Simulation summary

We ran LDA on Sc4As3N [Pm-3m, cubic] (remark: doubtful: it includes the strain energy of another functional's geometry) and found that its formation energy is -1.3 eV/atom.
We ran HSE06 on Ba2Ca2As2O [I4/mmm, tetragonal] and found that its calculated smallest direct gap is 1.098 eV.
We ran optB88-vdW on Ti3C2Ge [P63/mmc, hexagonal] ((0001) in-plane biaxial strain of +0.8%) and found that its density of states within about 0.4 eV of the Fermi level is 0.339 states/eV per atom.
We ran r2SCAN on ScGa6AlN8 [P-42m] (remark: without LO-TO splitting) and found that its highest zone-center phonon frequency is 757 cm-1.
When ordered GaP0.5As0.5 [Pmc21, orthorhombic] is calculated with r2SCAN, the volume is 21 Å³/atom.
As measured, La(Mg0.5Ti0.5)O3 (alloy, P21/c) has a static permittivity of 27 (ceramic, at microwave frequency, sol-gel derived). When MgLa2TiO6 [R-3] is calculated with r2SCAN, the static dielectric constant is 45.
We ran r2SCAN on BeCd3Te3S [Cm, monoclinic] and found that its mean electron effective mass is 0.14 m_e.
We ran HSE06 on InAl3P3Bi [P3m1, trigonal] (external pressure of 1.5 GPa) and found that its calculated smallest direct gap is 0.351 eV.